Computed values

Compound & Case & Theory & Remark & Result \\
\hline
interstitial H in amorphous In-Hf-O with an In/Hf atomic ratio of 5/1 & - & DD-PBE0 & a learned potential made the glass; the activation energy is too high, to judge by measurements on In-Ga-Zn oxides & σ(E$_{m}$) for long-range migration from the deepest site, over samples, q = +1 0.15 eV \\
RuF5* → RuF4* + F* over RuSi(110) in the CsCl structure type, Ru/Si-terminated, carrying 7.2 CH3/nm² & 0.97 nm² cell & harmonic transition-state theory on r2SCAN+rVV10//rev-vdW-DF2 & the same calculation in rev-vdW-DF2 missed its lab check on clean surfaces' barriers; the surface itself rearranges; the layer rearranges into a higher form than its reference, and a lower one may exist; the saddle has no imaginary mode on a rigid slab; the saddle is mainly another motion than the bond's breaking; may be too fast, as any rise to the separated fragments isn't counted & log10 of the forward rate constant in s⁻¹ at 200 °C 8.2; log10 of the forward rate constant in s⁻¹ at 300 °C 9.1; log10 of the forward rate constant in s⁻¹ at 400 °C 9.8 \\
CH$_{3}$-terminated Si(111) (one CH$_{3}$ per top-layer Si) & etch step (*Si)3Si(CH3) + HCl(g) → (*Si)3SiCl + CH4(g) (HCl replacing CH3), 1.15 nm² supercell & transition-state theory on HSE06-D3(BJ)//r2SCAN+rVV10 with a ωB97M-V cluster correction & r2SCAN+rVV10 missed its lab check on barriers; a lower path may exist & log10 of the forward rate per vacant site (s⁻¹) from the gas at a reactant partial pressure of 1 Torr and 25 °C -32.5; log10 of the forward rate per vacant site (s⁻¹) from the gas at a reactant partial pressure of 1 Torr and 250 °C -16.9; log10 of the forward rate per vacant site (s⁻¹) from the gas at a reactant partial pressure of 1 Torr and 600 °C -8.6; log10 of the rate constant in s⁻¹ for reaction from the adsorbed state at 25 °C -25.4 \\
sphalerite-structure GaN:(Ca,Nb) with 16.7 at.% Ca and 8.33 at.% Nb relative to all cations & no applied stress, one SQS realization with cell contents Ga$_{36}$Ca$_{8}$Nb$_{4}$N$_{48}$ & DFT-PBEsol & not checked against measurements & energy difference from the wurtzite phase, E − E$_{wurtzite}$ 82.8 meV per formula unit \\
SiGe etching by aqueous OH⁻ plus N(CH$_{3}$)$_{4}$⁺ (cluster Ge(SiH$_{3}$)$_{2}$(OH)-SiH$_{3}$, Ge-Si bond broken) & microsolvated by 3 additional H2O, c(preassociated etchant) = 1 mol/L, associative path & ωB97M-V/SMD//B3LYP-D4 & this method missed its lab check & Gibbs free energy of association of the separated reactants into the reactant complex at 25 °C 7.6 kJ mol⁻¹; Gibbs free energy difference ΔG at 25 °C of transition state 1 (Ge-O formation accompanied by H transfer) with respect to the sum of the isolated reactants 26.4 kJ mol⁻¹; Gibbs free energy of the first intermediate (adduct) relative to the separated reactants at 25 °C 19.3 kJ mol⁻¹; G(INT2) − G(separated reactants) at 25 °C (bond broken, new group on the center) 70.0 kJ mol⁻¹; ΔG‡ for H transfer via TS3 measured from the separated reactants at 25 °C 84.2 kJ mol⁻¹; ΔG of the product complex vs. separated reactants (25 °C) -6.3 kJ mol⁻¹ \\
reaction Al(CH$_{3}$)$_{3}$* → Al(CH$_{3}$)$_{2}$* + CH$_{3}$* on Al-terminated D0₂₃-ZrAl$_{3}$(110) & - & RPBE//rev-vdW-DF2 & it probably has a faster way to split; further bonds break past the saddle & energy barrier for the surface reaction from the adsorbed initial state 0.01 eV; energy of the activated complex relative to the reactant in the gas phase -0.35 eV \\
clean GaAs(111)B(2×2) slab & reaction Ga(C2H5)3(g) → Ga(C2H5)2* + C2H5* (dissociative adsorption) at two atoms of one trimer (bare As and bare As), surface cell area 1.66 nm² & ωB97M-V//r2SCAN+rVV10 & r2SCAN+rVV10 missed its lab check on barriers & E$_{a}$ from the adsorbed state 1.55 eV; apparent activation energy (TS relative to the separated reactants) 0.71 eV; E$_{a}$,overall (largest energy increase from any state to a later one) 1.55 eV \\
outward diffusion of F at the Ru(0001) surface & the most weakly bound atom of an adsorbed layer of 5.2 F atoms/nm² (3 per cell), with the others left on the surface, from its most stable site 2.15 to 4.3 Å deep to that on the surface & BEEF-vdW on rescaled rev-vdW-DF2 geometries & not checked against measurements; metastable, as a structure with a displaced host atom lies lower; the saddle leads to a state with a displaced host atom; the saddle leads to a state with another adatom moved; not the effective barrier, as the route passes a lower minimum that would trap the atom & saddle-point energy relative to the initial site, ZPE not included 1.37 eV \\